DFT results

Compound	Symmetry	System	Theory	Remark	Result
ZnBeSeTe	P3m1, no. 156	-	DFT-HSE06	-	mean atomic volume 23 A^3/atom
C10H4N2S2	P-1, no. 2	external pressure of 2 GPa	HSE06+D3(BJ)	without LO-TO splitting	highest phonon wavenumber at q = 0 (without LO–TO splitting) 3258 1/cm
Y2Cu2In	P4/mbm, no. 127	+1.6% [110] uniaxial strain	DFT-r2SCAN	-	mean strain normal to the load axis -0.525 %
Y4Pt4Ga	C2/m, no. 12	-	MS-PBEl	-	mean atomic volume 22 A^3/atom
cadmium zirconate	R-3c, no. 167	-	DFT-HSE06	-	theoretical minimum direct band gap 4.073 eV
Cr5Co	Cmmm, no. 65	-	MEAM (force field)	-	mean atomic volume 12 A^3/atom
Ba2WAlO6	Fm-3m, no. 225	-	DFT (LDA)	-	theoretical E_g 0.0 eV
Nb2Mo2CN3	P3m1, no. 156	-	DFT (LDA)	-	theoretical E_g 0.0 eV